compound, case, theory, remark, result
RuCp2 adsorbed on Ru(0001) precovered with 10.1 O per nm², lateral cell area: 1.59 nm², r2SCAN+rVV10//rev-vdW-DF2, "the same calculation in rev-vdW-DF2 missed its lab check on clean surfaces; includes a transfer of charge that depends on the cell, and is probably overstated", adsorption energy E_ads (negative = bound) -0.96 eV
"NbCl5 on a clean silicon (100) surface, p(2×2) reconstruction with asymmetric (buckled) dimers", "coverage 0.85 × 10¹⁴ cm⁻², molecular state", HSE06-D3//r2SCAN+rVV10, "the same calculation in r2SCAN+rVV10 missed its lab check; the gap nearly closes, so it's sensitive to the cell and method; at best metastable, as a reacted form is lower in r2SCAN+rVV10", adsorption energy (negative if bound) -3.28 eV
O2 on amorphous SiO2 with 4.1 OH/nm², "coverage 0.69 × 10¹⁴ cm⁻², molecular state", rev-vdW-DF2//r2SCAN+rVV10, "the same calculation in r2SCAN+rVV10 missed its lab check; one small patch, and a learned potential made the glass; the surface is metastable, as it has a lower form", adsorption energy (negative if bound) -0.18 eV
NH2 adsorbed on Mo(110)-(2×1)-O with 0.5 ML O in threefold hollows, "coverage 0.89 × 10¹⁴ cm⁻², molecular state", RPBE, not checked against measurements, adsorption energy (negative if bound) -2.85 eV
TiBr4 adsorbed on bare α-Al2O3(0001), "coverage 0.73 per nm², intact", r2SCAN+rVV10, "not checked against measurements; partly dissociated, with a bond stretched by over 18%", adsorption energy (negative if bound) -3.29 eV
NbCl5 precursor or reactant on a fluorinated monoclinic HfO2(-111) surface with 18.3 fluorine atoms per nm², "coverage 0.76 × 10¹⁴ cm⁻², molecular state", ωB97M-V//r2SCAN+rVV10, "not checked against measurements; partly dissociated, with a bond stretched by over 18%; the surface is metastable, as it has a lower form; a bond of the surface opens", adsorption energy (negative if bound) -1.33 eV
"HN(CH3)2/MoSi2(112) adsorption system (tetragonal phase, Si-terminated, 14.5 Si/nm² preadsorbed)", lateral cell area: 1.24 nm², r2SCAN+rVV10//rev-vdW-DF2, "the same calculation in rev-vdW-DF2 missed its lab check on clean surfaces; the surface itself rearranges; the layer rearranges into a higher form than its reference, and a lower one may exist; the layer is metastable", adsorption energy E_ads (negative = bound) -1.53 eV; ΔE_ads relative to the clean surface (positive = weaker adsorption) 0.04 eV
H2S adsorbate on a clean GaAs(110) substrate, "coverage 0.74 × 10¹⁴ cm⁻², molecular state", HSE06-D3//r2SCAN+rVV10, the same calculation in r2SCAN+rVV10 missed its lab check, adsorption energy (negative if bound) -0.96 eV
SF6 on an otherwise clean Ir(111) surface, "coverage 0.98 × 10¹⁴ cm⁻², molecular state", r2SCAN+rVV10, "this method missed its lab check; at best metastable, as a reacted form is lower in r2SCAN+rVV10", adsorption energy (negative if bound) -0.31 eV
Al(hfac)Cl2 adsorbed on Al-terminated θ-CuAl2(001), hfac: hexafluoroacetylacetonate, rev-vdW-DF2, this method missed its lab check, "adsorption energy E_ads (negative = bound) -2.61 eV; formation energy (against Al(s), HCl(g), H2O(g), CH4(g), HF(g) and H2(g)) 3.18 eV"
AlCl3 on β-Si3N4(0001) with 6.0 F and 6.0 NH per nm², "coverage 0.67 × 10¹⁴ cm⁻², molecular state", RPA+rSE@PBEsol//r2SCAN+rVV10, "not checked against measurements; counts from the monomer, though the vapour can be largely dimers", adsorption energy (negative if bound) -0.98 eV
NH3 adsorbed on Al/Co-terminated CoAl(110), -, r2SCAN+rVV10//rev-vdW-DF2, the same calculation in rev-vdW-DF2 missed its lab check; the slab's lower magnetic state isn't used, adsorption energy E_ads (negative = bound) -1.13 eV
"H2 adsorbed on the N-precovered (13.8 nm⁻²), Al/Sc-terminated Al3Sc(111) surface", lateral cell area: 1.16 nm², RPBE//rev-vdW-DF2, the same calculation in rev-vdW-DF2 missed its lab check on clean surfaces; the surface itself rearranges; the layer rearranges into a lower form than its reference; the layer is metastable, adsorption energy E_ads (negative = bound) 0.02 eV
"N2H4 on H-terminated Si0.5Ge0.5(100)-(2×1), with one H per dimer atom", "coverage 0.82 × 10¹⁴ cm⁻², molecular state", rev-vdW-DF2//r2SCAN+rVV10, not checked against measurements; one random arrangement of the alloy, adsorption energy (negative if bound) -0.29 eV
"W(NtBu)2(NMe2)2 adsorbed on hydroxylated anatase TiO2(001), with 4.7 terminal OH per nm²", "coverage 0.39 × 10¹⁴ cm⁻², molecular state", ωB97M-V//r2SCAN+rVV10, not checked against measurements; the real surface's reconstruction is left out, adsorption energy (negative if bound) -2.05 eV